slab model of the monoclinic ZrO₂ (001) surface (P21/c, free-standing, 6 cation layers), double-sided HCl adsorption, 1 per side per 27 Å² cell; r²SCAN+rVV10 (remark: not checked against measurements; sensitive to the arrangement of H); Δd_1,2/d_bulk (cation layers counted from the higher-vacuum-level face): -1.5 %; Δd_2,3/d_bulk (cation layers counted from the higher-vacuum-level face): -0.3 %; Δd_3,4/d_bulk (cation layers counted from the higher-vacuum-level face): -0.5 %; Δd_4,5/d_bulk (cation layers counted from the higher-vacuum-level face): -0.4 %; Δd_5,6/d_bulk (cation layers counted from the higher-vacuum-level face): -1.5 %
freestanding (100)-oriented Hf₀.₅Zr₀.₅O₂ thin film 6 cation layers thick, cut from the ferroelectric orthorhombic Pca2_1 phase, polarization along the c axis, alternating Hf/Zr layers, coverage of 2 HCl per 26 Å² on each surface; r²SCAN+rVV10 (remark: not checked against measurements); percent change in the distance between cation planes 1 and 2 with respect to the bulk (counting from the positively polarized surface): 0.7 %; percent change in the distance between cation planes 2 and 3 with respect to the bulk (counting from the positively polarized surface): 0.3 %; percent change in the distance between cation planes 3 and 4 with respect to the bulk (counting from the positively polarized surface): 0.1 %; percent change in the distance between cation planes 4 and 5 with respect to the bulk (counting from the positively polarized surface): 0.3 %; percent change in the distance between cation planes 5 and 6 with respect to the bulk (counting from the positively polarized surface): 0.9 %